Simulation summary

ε-Cu3Sn (Pmmn)
functional: DFT-r2SCAN
real permittivity ε′ at 633 nm: 2.3
ε$_2$ at 633 nm: 16

Rb10Au4Se (R-3m)
functional: DFT-r2SCAN
mean atomic volume: 47 Å³ per atom

Tl$_2$CrPu$_3$O$_{12}$ (C2/m, no. 12)
functional: r2SCAN+U
Pu–O nearest-neighbor distance: 1.86 Å
Cr–O nearest-neighbor distance: 1.95 Å
Tl–O nearest-neighbor distance: 2.91 Å

CsAgZrS$_3$ (P2$_1$/m, no. 11)
functional: r2SCAN+rVV10
mean atomic volume: 26 Å³ per atom

Tl$_2$BiSbSe$_4$ (Imma, no. 74), Sb-121 Mossbauer data
functional: r2SCAN+rVV10
chemical isomer shift of antimony with respect to InSb: -7.76 mm/s
quadrupole coupling eQV_zz at the Sb site: -1.07 mm/s
principal EFG component V$_{zz}$ at the Sb site: 2.43 ×10²¹ V/m²
asymmetry parameter of the electric field gradient at Sb: 0.07

AcFe$_3$(BO$_3$)$_4$ (R32, no. 155)
functional: DFT-HSE06
maximum absolute site-projected moment within Fe spheres: 4.06 Bohr magnetons

C$_{11}$H$_{19}$N$_3$O$_3$ (P1, no. 1)
functional: r2SCAN+rVV10
energy separation between the two highest valence bands: 0.10 eV

HfNiIrAl (F$\bar{4}$3m, no. 216)
functional: DFT-r2SCAN
density of states at the Fermi level: 0.045 per eV per atom

Sb$_3$O$_4$Cl (P2/c, no. 13)
functional: r2SCAN shifted to the HSE06 gap
refractive index n (λ → ∞): 2.16
clamped-ion dielectric permittivity ε(∞): 4.65
refractive index n (λ = 589 nm): 2.24
long-wavelength birefringence: 0.039
Δn(589 nm): 0.039
Abbe number: 19

FeCo$_2$CuN (P4/mmm, no. 123)
functional: DFT-r2SCAN
density of states at the Fermi level: 0.58 per eV per atom

CeAuAl (Pnma, no. 62)
functional: DFT-r2SCAN
shear modulus: 31.0 GPa
modulus of elasticity: 81.8 GPa
Poisson's ratio: 0.32
density: 8.99 g/cc
B: 75.8 GPa
universal elastic anisotropy (A$_U$): 0.62

KCuZrTe$_2$S (Cmcm, no. 63)
functional: r2SCAN+rVV10
mean Bader basin volume V$_{Bader}$ of K: 20.5 Å^3
mean Bader basin volume V$_{Bader}$ of Cu: 13.8 Å^3
mean Bader basin volume V$_{Bader}$ of Zr: 14.2 Å^3
mean Bader basin volume V$_{Bader}$ of Te: 39.6 Å^3
mean Bader basin volume V$_{Bader}$ of S: 26.1 Å^3

Y$_2$Pd$_5$Ge$_2$ (P4/mmm, no. 123)
functional: DFT-r2SCAN
mean Bader basin volume V$_{Bader}$ of Y: 14.6 Å^3
mean Bader basin volume V$_{Bader}$ of Pd: 19.1 Å^3
mean Bader basin volume V$_{Bader}$ of Ge: 17.4 Å^3

CoRu$_4$Ga$_5$ (P4/mmm, no. 123)
functional: DFT-r2SCAN
Ga 4p orbital occupancy per atom: 2.1
E$_F$-referenced center of mass of the occupied Ga 4p partial DOS: -4.10 eV

LaSc$_5$Ru$_6$ (Immm, no. 71)
functional: DFT-r2SCAN
single-crystal elastic constant C11: 222 GPa
single-crystal elastic constant C12: 81.5 GPa
single-crystal elastic constant C13: 122 GPa
single-crystal elastic constant C22: 262 GPa
single-crystal elastic constant C23: 77.9 GPa
single-crystal elastic constant C33: 218 GPa

Sr$_2$CuAu$_3$Sb$_4$ (P$\bar{4}$m2, no. 115)
functional: r2SCAN+rVV10
Cu 3d orbital occupancy per atom: 9.8
E$_F$-referenced center of mass of the occupied Cu 3d partial DOS: -2.94 eV
Au 5d orbital occupancy per atom: 9.7
E$_F$-referenced center of mass of the occupied Au 5d partial DOS: -5.25 eV
Sb 5s orbital occupancy per atom: 1.8
E$_F$-referenced center of mass of the occupied Sb 5s partial DOS: -9.73 eV